Simulation summary

Cu (space group Fm-3m), brittle cleavage parallel to the (100) crystallographic plane, cut between atomic planes 1.79 Å apart | DFT-r2SCAN (remark: not checked against measurements) | work of cleavage into two relaxed (1×1) surfaces: 3.49 J/m2 | unrelaxed cleavage energy (total for both faces): 3.52 J/m2 | σ$_{max}$ of the rigid traction–separation curve: 23.6 GPa | opening displacement at peak traction: 0.6 Å | ideal work of separation per severed bond (no relaxation): 0.35 eV
Al (space group Fm-3m), (111) cleavage with H occupying interstitial sites on the fracture plane, 29.04 H per nm² or 2 per primitive cell of the plane, neutral cell, cut between atomic planes 2.30 Å apart | PBEsol on rescaled r2SCAN geometries (remark: not checked against measurements; the guests by themselves already part the crystal) | relaxed W$_{sep}$ (total for the two surfaces): -0.099 J/m2